Simulation summary

| Crystal | Symmetry | Case | Functional | Remark | Result | experimental value |
|---|---|---|---|---|---|---|
| 2H-tungsten(IV) sulfide | - | neutral W_S center, 24-atom supercell | rev-vdW-DF2 | - | mean outward relaxation of the nearest neighbours around the defect -0.074 Å; maximum displacement of a host atom from its unrelaxed position 0.089 Å | - |
| LiCo2 | P63/mmc | neutral V_Co center (site 1 of 2), 36-atom supercell | PBEsol | - | density of states within about 0.4 eV of the Fermi energy 0.986 states/eV per atom; spin polarization ratio near the Fermi energy -57.47 %; total spin magnetic moment of the cell 34.34 Bohr magnetons; largest local spin magnetic moment μ_spin 1.764 Bohr magnetons | - |
| Fe3Al (triiron aluminide) | Fm-3m | - | LDA | - | density of states within about 0.2 eV of the Fermi energy 0.933 states/eV per atom; average Fermi velocity 2.288 10⁵ m/s; spin polarization ratio near the Fermi energy -27.84 %; largest local spin magnetic moment μ_spin 2.306 Bohr magnetons | ordered moment 1.46 μB (for Fe, Fe II site, average) |
| ZrScAg3Hg3 | Pm | - | MACE-MPA-0 (machine-learned potential) | - | transverse elastic wave velocity in the polycrystal 1.492 km/s; θ_D^el 182.5 K | - |
| Hg2AlIn3Se8 | C2 | - | PET-OMAD-S (machine-learned potential) | - | bulk modulus B_0 30 GPa | - |
| BaPtSb | P-6m2 | Pb substituting for Sb, 1 in 8 | PBEsol | - | ΔE_sub 1.25 eV | - |
| HfSnS4 | Imma | - | PBEsol | - | m_e* 0.26 m_0 | - |
| monoclinic HfO2 | P21/c | (001) surface, 10.3 Å film | PBEsol | - | ionisation energy 7.10 eV | - |
| Mg2Hg2SeS3 | Fmm2 | Br_S center (site 1 of 2), site fraction 1/12 | WC | doubtful: it includes the strain energy of another functional's geometry | ΔE_sub 0.58 eV | - |
| AuBeSb | Cmc21 | Mg substituting for Au, 1 in 8 | MACE-MPA-0 (machine-learned potential) | - | ΔE_sub -0.15 eV | - |
| Ti5Al2C3 MAX phase | - | neutral V_Ti center (site 1 of 3), 40-atom supercell, elemental reference states | PBEsol | - | ΔE_f 8.03 eV | - |
| Zn2Ge2AsP3 | C2 | - | r2SCAN | - | crystallographic density D_x 4.493 g/cm^3; mean NN distance 2.352 Å; lattice parameter a 12.14 Å; b 5.492 Å; lattice parameter c 5.510 Å; β angle of the conventional unit cell 116.8 deg | - |
| ordered Sn0.25Ge0.125Si0.625 | P1 | - | PBE | - | heat of formation 0.12 eV per atom | - |
| ordered Ge0.5Sn2.5N4 | F-43m | - | PBEsol+D3 | - | calculated largest energy gap near the Fermi level 0.324 eV; calculated gap between the highest occupied and lowest unoccupied levels 0.324 eV | - |
| WTiO4 | I-4m2 | (1 0 0) facet, 3.9-Å-thick slab | PBE | - | surface energy per unit area 0.70 J/m2 | - |
| diamond-cubic germanium | Fd-3m | (1 1 1) facet, 13.3 Å slab, dangling bonds saturated with H | PBE | - | EA 4.21 eV | - |